Calculated properties

Compound, Space group, Case, observed, Functional, Remark, Result
Pd₃FeB₄, Pmm2, uud state, -, PBEsol, doubtful, energy relative to the FM-initialized state -2.150 meV per Fe atom
21R-silicon carbide, -, at p = 8 GPa, -, r2SCAN, -, ΔV/V -3.247 %
Sn₂GeSiO₈, I4̄, -, -, MS2, doubtful: it includes the strain energy of another functional's geometry, E_f -2.0 eV/atom
Ti₂Co₃Nb, P4/mmm, -, -, MACE-MPA-0 (machine-learned potential), -, E_f -0.3 eV/atom
Al₂Cu₂Co, Imm2, -, -, mBEEF, -, "near-Fermi-level density of states (DOS, window half-width ≈ 0.2 eV) 0.393 states/eV per atom"
InCoMn₂N, P4/mmm, +1% isotropic strain within the (001) plane, -, HSE06, -, calculated E_gap 0.0 eV
MnCrCaP₂, I4̄m2, -, -, r2SCAN, doubtful: it relaxed to a cell whose proportions differ from the given one's by over 8%, magnetic moment 0.9 μB per atom
HfSiO₄ (hafnium orthosilicate), F4̄3m, +2.4% strain applied along the [110] axis, unstrained HfSiO4 (phase not stated): electronic permittivity 3.8, PBEsol, -, lowest optical-branch frequency at the BZ center (negative for an imaginary mode) 48.18 cm⁻¹; ⟨ε∞⟩ 2.259; long-wavelength refractive index n∞ averaged over polarisation directions 1.503
CdHgZn3Se5, Imm2, +3% biaxial strain in the (001) plane, -, MACE-MPA-0+D3(BJ) (machine-learned potential), -, strain energy per atom 6.237 meV atom⁻¹; mean in-plane stress σ∥ (positive = tensile) 1.274 GPa
Zr₅HfC₃N₃, Cm, -3.6% isotropic strain within the (001) plane, -, r2SCAN, -, cell volume per atom 12 Å3/atom
In4Al2PAs5, P3m1, -, -, PET-OMat-S+D3(BJ) (machine-learned potential), -, C44 24.51 GPa; Voigt-Reuss-Hill Poisson ratio ν_VRH 0.296; Vickers hardness (empirical model) 4.354 GPa; polycrystalline longitudinal elastic wave velocity vl 4.512 km s⁻¹; transverse sound velocity vt of the polycrystalline aggregate 2.429 km s⁻¹; Debye temperature from elastic constants 272.5 K
Sn₄Ti₂SrBaO₁₂, I4mm, -2% isotropic strain within the (001) plane, -, HSE06, -, calculated E_gap 2.3 eV
Ag2InAlSSe3, P1, -, -, PBE0, -, calculated smallest valence-to-conduction band gap at the same k-point 2.404 eV; median photon energy of the optical transitions 6.863 eV
AlInS₃, R3c, +1% isotropic strain within the (0001) plane, -, MACE-MPA-0 (machine-learned potential), -, strain energy per atom 2.049 meV atom⁻¹; mean in-plane stress σ∥ (positive = tensile) 1.632 GPa
Al₂SiO₅, Cmcm, -, -, SCAN+rVV10, -, directionally averaged hole effective mass (harmonic mean) 2.031 m0
Fe₂RuCrP₄, Pm, -, -, r2SCAN, -, cell volume per atom 12 Å3/atom